Calculated properties

At the MACE-MPA-0 (machine-learned potential) level, Na4CdZnSn2 in #12 shows a VRH shear modulus G of 10.97 GPa, a Young's modulus (Voigt–Reuss–Hill average) of 28.32 GPa, a Hill-averaged Poisson ratio of 0.291, a longitudinal wave speed cL in a polycrystal of 3.143 km/s, an isotropic aggregate VS of 1.707 km/s and a ΘD (elastic) of 186.8 K.
At the PBEsol level, Fe3PtNi4 in #47 shows a volume of 11.4 Å3/atom.
At the r2SCAN level, Au2Co2TeO6 in C2/m (+4.5% biaxial strain in the (010) plane) shows a lattice constant a of 5.589 Å, a unit-cell edge length b of 9.013 Å, a cell length c of 6.621 Å, a mass density of 7.543 g/cm3, a mean nearest-neighbor separation of 2.005 Å and a min. Te–1NN distance of 1.928 Å.
At the SevenNet-0 (machine-learned potential) level, NiAlSn in I4mm shows a formation energy of -0.22 eV/atom.
At the rev-vdW-DF2 level, Ir2PtAl3 in #123 shows a formation energy of -0.94 eV/atom.
At the r2SCAN level, Sc3BiO7 in #63 shows a mass density of 5.686 g/cm3, a mean nearest-neighbor separation of 2.097 Å, a lattice constant a of 7.207 Å, a unit-cell edge length b of 10.18 Å, a cell length c of 7.259 Å and a mean first-shell distance at the Sc site of 2.258 Å.
At the PBEsol level, PuSe in #221 shows a ΘD (elastic) of 229.0 K.
According to r2SCAN, Li2MnZrSe4 in #10 (collinear AFM, moments changing sign from one (100) plane to the next) has a mass density of 4.829 g/cm3 and a mean nearest-neighbor separation of 2.704 Å.
According to PBEsol+DMFT, NiNa2CuO4 in #10 has a calculated band gap of 0.00 eV.
According to HSE06+D3, W2Mo2S2Te5Se in Cm (+3% biaxial strain in the (001) plane) has a calculated lowest direct bandgap of 1.353 eV, an elastic strain energy of 23.20 meV per atom and an average in-plane stress (tensile positive) of 5.247 GPa.
At the PET-MAD-S 1.6 (machine-learned potential) level, Hf3Sn in Cmcm shows a minimum optical phonon frequency ω_min at the Γ point (imaginary modes negative) of 53.94 cm-1.
According to r2SCAN+D3(BJ), C7H5IO2 in #4 (under an applied pressure of 4.5 GPa) has a lattice constant a of 3.640 Å, a unit-cell edge length b of 5.655 Å, a cell length c of 14.16 Å, a mass density of 2.828 g/cm3, a mean nearest-neighbor separation of 1.198 Å and a maximum first-shell bond length around hydrogen of 1.083 Å.
At the HSE06 level, an isolated sheet of Mo2S2SeTe (remark: doubtful: it includes the strain energy of another functional's geometry) shows a formation energy of -0.72 eV/atom.
At the r2SCAN level, CoMoAs2 in P63/mmc shows a volume of 14.8 Å3/atom.
According to PBEsol, Li5PO in #123 has a formation energy of -1.06 eV/atom.
According to r2SCAN, PdPt4 in #12 (+0.5% [010] uniaxial strain) has a maximum first-shell bond length around palladium of 2.794 Å and a mean strain normal to the load axis of -0.202 %.
According to r2SCAN, NiZrO3 in R-3 (on the lattice of NiTiO3) has a mean nearest-neighbor separation of 1.960 Å and an average distance from the Zr site to its 6 nearest neighbors of 2.065 Å.
According to PBEsol, PtIn2SnO6 in #146 has a volume of 12.8 Å3/atom.
According to r2SCAN, NaLiZnS2 in #156 ((0001) biaxial strain, ε = -0.75%) has a volume of 18.0 Å3/atom.
At the PBEsol level, Zn4BiSe2Cl in #139 shows a density of states within about 0.2 eV of the Fermi energy of 0.345 states/eV per atom.
At the rVV10 level, C24H15BiF6O8S8 in #2 shows a volume of 11.4 Å3/atom.
At the HSE06 level, VIr in #123 (lattice parameters set to VCu values) shows a density of states within about 0.2 eV of the Fermi energy of 0.905 states/eV per atom, a mean carrier speed at the Fermi energy of 5.937 10⁵ m/s, a VRH shear modulus G of 90.59 GPa, a Young's modulus (Voigt–Reuss–Hill average) of 254.5 GPa, a C11 of 1039 GPa and a C12 of 243.7 GPa.
According to SevenNet-0 (machine-learned potential), Ga4B2As5Sb in P3m1 has a B0 of 66 GPa.
According to r2SCAN, Bi2RuFeO6 in #123 (under an applied pressure of 5 GPa) has a lattice constant a of 5.534 Å, a cell length c of 3.873 Å, a mass density of 9.391 g/cm3, a mean nearest-neighbor separation of 2.107 Å, a min. Bi–1NN distance of 2.753 Å and a maximum first-shell bond length around bismuth of 2.767 Å.
According to r2SCAN, Ga3Al4P6As in #160 ((0001) biaxial strain, ε = +1.2%) has a volume of 21.1 Å3/atom.
At the r2SCAN level, Ta2W3Mo2 in #166 shows a C33 of 384.2 GPa, a C44 of 138.8 GPa, a Hill-averaged Poisson ratio of 0.309, a longitudinal wave speed cL in a polycrystal of 5.196 km/s, an isotropic aggregate VS of 2.730 km/s and a ΘD (elastic) of 358.5 K.
At the MEAM (force field) level, Pt2Al3 in #164 (-1.2% [0001] uniaxial strain) shows an elastic strain energy of 1.859 meV per atom and a uniaxial stress σ (positive in tension) of -3.125 GPa.
According to PBEsol, AlNbCN in #123 has a volume of 10.0 Å3/atom.
At the HSE06 level, BaSc2Te4O12 in #2 (-2.4% [100] uniaxial strain) shows a strong-absorption onset (α = 10 μm⁻¹) of 5.100 eV, an optical reflectivity at a wavelength of 589 nm of 10.30 %, a 589 nm refractive index of 1.945, an Im(ñ) at 589 nm of 0.000, a 193 nm refractive index of 2.432 and an Im(ñ) at 193 nm of 0.838.
At the HSE06 level, Pb2MgSbAs in #36 shows a calculated lowest direct bandgap of 0.581 eV.
At the HSE06 level, MnMoP2 in #194 (remark: doubtful) shows a B0 of 128 GPa.
According to GAM, Ti3VS3Se5 in #156 (lattice parameters set to Mo3VS3Se5 values) has a calculated band gap of 0.00 eV.